Within HSE06, C on O's site with added H near the interface of amorphous Al2O3 on β-Ga2O3(-201) (3.4 Å deep, β-Ga2O3 side of interface 1) (remark: one site in one model; includes a wider rearrangement of the stack; this method missed its lab check) is found to have a charge transition level (CTL) +3/+1 with the β-Ga2O3 VBM set to zero of 2.52 eV.